1. a-InGaZnO4 (low density, 5.53 g/cc), In atom (bonded to 5 O; 3.93 Å from the defect) at an O vacancy with one H 3.2 Å away (charge -1; as H on metal; the missing O was bonded to 3 In and 1 Ga; the metals nearest to the vacant site are Zn at 1.4 Å, In at 1.8 Å, In at 2.3 Å, Ga at 3.0 Å and Ga at 3.5 Å): LAK on r2SCAN geometries (remark: such values missed their lab check, which had only other elements; a learned potential made the glass; metals trap two of the electrons, and in HSE06 such forms are almost never as stable as charge +1; includes a lasting rearrangement of the glass) quadrupole coupling C_Q of ¹¹⁵In 139 MHz
2. amorphous In-Ga-Zn oxide (In:Ga:Zn = 3:2:1), In atom (bonded to 5 O; 3.17 Å from the defect) at an O vacancy holding two H (charge 0; as two H on metals; the missing O was bonded to 1 In, 1 Ga and 1 Zn; nearest metals Ga at 1.8 Å, Zn at 1.9 Å, In at 2.2 Å, Ga at 3.2 Å and Ga at 3.5 Å): HSE06 on r2SCAN geometries (remark: such values missed their lab check, which had only other elements; a learned potential made the glass) quadrupole coupling C_Q of ¹¹⁵In -260 MHz
3. a-In2O3, In atom (bonded to 5 O at 2.07 to 2.26 Å), melt-quench model no. 5, without defects: r2SCAN with semicore states (remark: such values missed their lab check, which had only other elements; a learned potential made the glass) quadrupole coupling C_Q of ¹¹⁵In 308 MHz
4. amorphous In-Ga oxide (In:Ga = 1:2), In atom (bonded to 5 O at 2.09 to 2.32 Å), defect-free, quenched sample 5: LAK on r2SCAN geometries (remark: such values missed their lab check, which had only other elements; a learned potential made the glass; the sign means little, as η is near 1) quadrupole coupling C_Q of ¹¹⁵In 196 MHz
5. amorphous In-Ga-Zn oxide (In:Ga:Zn = 10:1:1), In atom (bonded to 6 O; 3.16 Å from the defect) at interstitial H (charge -1; as a hydroxyl; nearest metals Ga at 2.4 Å, In at 2.6 Å, In at 2.7 Å, In at 2.7 Å and In at 3.2 Å): HSE06 on r2SCAN geometries (remark: such values missed their lab check, which had only other elements; a learned potential made the glass; metals trap two of the electrons, and in HSE06 such forms are almost never as stable as charge +1; includes a lasting rearrangement of the glass) quadrupole coupling C_Q of ¹¹⁵In -146 MHz
6. amorphous In-Ga-O with In:Ga = 1:1, In atom (with a share of the trapped electrons; neighbours O at 2.07, 2.17, 2.48 and 2.62 Å; nearest metal In at 2.73 Å; 2.67 Å from the defect) at interstitial H (charge -1; as a hydroxyl; nearest metals Ga at 2.4 Å, Ga at 2.6 Å, Ga at 2.6 Å, In at 2.7 Å and In at 3.4 Å): r2SCAN (remark: such values missed their lab check, which had only other elements; a learned potential made the glass; metals trap two of the electrons, and in HSE06 such forms are almost never as stable as charge +1) quadrupole coupling C_Q of ¹¹⁵In -474 MHz, field-gradient asymmetry η 0.68
7. amorphous In-Zn-O with In:Zn = 5:1, In atom (bonded to 5 O at 2.00 to 2.21 Å), melt-quench model no. 6, without defects: LAK on r2SCAN geometries (remark: such values missed their lab check, which had only other elements; a learned potential made the glass) quadrupole coupling C_Q of ¹¹⁵In 323 MHz
8. amorphous In-Zn-O with In:Zn = 2:1, In atom (with a share of the trapped electrons; neighbours O at 2.07, 2.14 and 2.22 Å; nearest metal Zn at 2.58 Å; 1.84 Å from the defect) at an O vacancy (charge 0; the missing O was bonded to 3 In and 1 Zn; nearest metals Zn at 1.8 Å, In at 1.8 Å, In at 2.5 Å, In at 2.7 Å and Zn at 3.8 Å): LAK on r2SCAN geometries (remark: such values missed their lab check, which had only other elements; a learned potential made the glass; the sign means little, as η is near 1) quadrupole coupling C_Q of ¹¹⁵In 304 MHz, field-gradient asymmetry η 0.98